crystal	symmetry	system	theory	remark	result
ruthenium metal	P63/mmc	suspended (10-10)-oriented film, 1.17 nm in thickness,, 10 atomic planes, Ru termination top and bottom with bulk-truncated d12 = 0.78 Å, ordered Cl adsorption on the top side, coverage 8.7 atoms/nm², 300 K, I ∥ [1-210]	DFT (r2SCAN)	not checked against measurements; magnetic here, unlike the bulk, perhaps spuriously; functionals differ widely on its moments; the adsorbed atoms are so close that they probably repel and overlap	width-normalized ballistic conductance 18.7 G₀/nm; area-normalized ballistic conductance 1.23 ×10¹⁵ S/m²; specific ballistic conductance (G/A) divided by its bulk value 0.846; relative conductivity σ/σ_bulk (constant-τ approximation, same τ for both) 0.652; G↑/(G↑ + G↓) in the ballistic limit (↑ = majority spin) 46 %; G_bal/G_bal,clean along the same crystal direction 0.897
tetragonal P42/nmc Hf0.5Zr0.5O2 with Ge and Ce substituting 3.12% and 3.12% of the cations, respectively	-	zero pressure, one Hf15Zr15GeCeO64 SQS	r²SCAN+rVV10	this method missed its lab check; functionals disagree widely	mean strain-clamped static permittivity, electronic plus ionic 50.5; minimum principal static dielectric constant (clamped, constant strain) 19.4; intermediate principal component of the static permittivity tensor (clamped) 64.5; largest principal static relative permittivity ε^S 67.5
4H-silicon carbide	P63mc	substitutional vanadium impurity at the Si site adjacent to a substitutional Mg impurity at the Si site, 4H polytype, charge +1, spin 1, on the hexagonal site of Si and the quasi-cubic site of Si, about Cs symmetry, nucleus: V with 4 C at 1.82 to 1.97 Å, part of the defect, 3.82 Å from the atom with the most spin	DD-PBE0 on HSE06 geometries	-	net spin within the atom's Voronoi cell -0.010 electrons
a shorted capacitor of polar (Pca21) Hf0.5Zr0.5O2 (001) between Ru(0001) electrodes	-	8 cation planes thick, ordered alloy, hcp Ru strained to fit the film, abrupt single-domain model, polarization counted from cubic fluorite, polarized from bottom to top, with one O moved from the film's outermost layer into the electrode at the top interface, one per 79 Å², neutral cell, planes counted from the interface that the polarization points away from	r²SCAN+rVV10	not checked against measurements; the electrode is strained by up to 5.9%	mean Bader charge per cation in cation plane 1 2.57 e; mean Bader charge per cation in cation plane 2 2.67 e; mean Bader charge per cation in cation plane 3 2.67 e; mean Bader charge per cation in cation plane 4 2.67 e; mean Bader charge per cation in cation plane 5 2.67 e; mean Bader charge per cation in cation plane 6 2.67 e
bare β-Ga2O3(010)	-	ordered monolayer of the carboxylic acid C5H10O2 (R-COOH → RCOO* + H*, R = butyl, H* on a surface anion), 4.37 molecules/nm², 3 per cell	rev-vdW-DF2	this kind of calculation missed its lab check	monolayer thickness d between the uppermost atoms of the uncoated substrate and of the molecules, neglecting H 6.0 Å
monoclinic ZrO2	P21/c	Nb on Zr's site, charge -1, spin 1, about C1 symmetry, nucleus: O with 3 Zr at 2.14 to 2.23 Å and 1 Nb at 2.23 Å, 2.23 Å from the atom with the most spin	r²SCAN on HSE06 geometries	in a test radical the isotropic part was over 25% off the all-electron value	¹⁷O isotropic hyperfine coupling constant -1.44 MHz; anisotropic ¹⁷O hyperfine coupling constant b (A∥ = a + 2b) -1.63 MHz
hydroxylated m-HfO2(-111) with 2.3 terminal and 2.3 bridging OH groups per nm²	-	band of the Si-Cl stretch of Cl bonded to Si (mixed with the skeletal bend at Si bonded to three Cl and two O; one mode per cell) at the reacting site after the step O-H* + SiCl4 → O-SiCl3* + HCl, cell area 1.3 nm²	DFT-PBEsol	such values missed their lab check in r2SCAN+rVV10; the product may have lower forms	harmonic vibrational frequency 495 cm⁻¹
single adatom of Mn on a one-layer-thick MoSe2 sheet	-	-	HSE06//r²SCAN+rVV10	the same calculation in r2SCAN+rVV10 missed its lab check on barriers	adatom migration barrier for hopping in the most favorable direction 0.166 eV
gallium(III) arsenide	-	H_i–Mg_Ga, charge -1, spin 1/2, about Cs symmetry, nucleus: Mg with 1 H at 2.08 Å and 4 As at 2.53 to 2.58 Å, part of the defect, 2.08 Å from the atom with the most spin	hybrid DFT (HSE06)	this charge is never the stable one; not fully relaxed	²⁵Mg quadrupolar coupling constant CQ 4.38 MHz; electric field gradient asymmetry parameter 0.16; net spin within the atom's Voronoi cell 0.030 electrons; net s-electron spin within the atom's projector augmented-wave sphere 0.001 electrons; d-orbital spin population in the atom's PAW sphere 0.003 electrons
OH-terminated α-cristobalite SiO2(101) bearing 4.9 single Si–OH groups per square nanometer	-	O atom (in C8H24N4O3Ta; bonded to H and O) of the adsorbed product of the step O-Ta(NMe2)4* + O3 → O-Ta(NMe2)3(NMeCH2-OOOH)* (earlier: Ta(NMe2)5 binds at O-H and loses NMe2 as HNMe2), 0.61 nm⁻² coverage	r²SCAN on r²SCAN+rVV10 geometries	the product may have lower forms	atoms-in-molecules (AIM) charge on O in the ground state -0.56 e
ordered Ga0.125Al0.875N	Cm	Sr_Al, ordered-alloy cell, site 2a, N coordination number 4, mean interatomic distance to these N atoms 1.90 Å	hybrid DFT (HSE06)	a charge may not be stable; a lower state may be missing; a further charge may be stable; not checked against measurements	upper limit of the stable charge-state range 2 e
ordered Hf0.5Zr0.5O2	Pc	Vac_O–Sr_Hf, polar orthorhombic phase, Hf and Zr in alternate (001) planes, charge -1, spin 1/2, on the O site with 2 Hf and 1 Zr at a mean 2.11 Å, about C1 symmetry, nucleus: Zr with 7 O at 2.04 to 2.27 Å, 3.53 Å from the atom with the most spin	hybrid DFT (HSE06)	the isotropic part is numerically unsure by about 3 MHz; the isotropic part lacks core polarization	smallest-magnitude principal value of the ⁹¹Zr hyperfine tensor -13.7 MHz; intermediate-magnitude principal value of the ⁹¹Zr hyperfine tensor -14.8 MHz; ⁹¹Zr hyperfine interaction tensor eigenvalue of greatest magnitude -16.3 MHz